DFT results

mercury manganese sulfide HgMnS₂ (No. 8), keeping the CdMnS₂ lattice
functional: AM05
net magnetization: 0.00 μ_B/atom

zeta-Zn₁₃Fe, +1.6% biaxial strain parallel to (001), zero out-of-plane strain
functional: PBEsol
average nearest-neighbor distance: 2.540 Å
shortest center-to-vertex distance in the Zn coordination polyhedron: 2.493 Å
longest Zn bond length in the first coordination shell: 3.115 Å

cubic CsO₄Cl
functional: LDA
lowest ω_opt(Γ) (< 0 if imaginary): 70.32 cm^-1

SnGeS4 (P-3m1), on the lattice of SnGeSe4
functional: HSE06
calculated bandgap: 1.46 eV